HfCl in R-3m by r2SCAN+rVV10 → E_form -1.5 eV/atom
NdNiRuSbAs in P4/nmm by r²SCAN → mean atomic volume 19 A^3/atom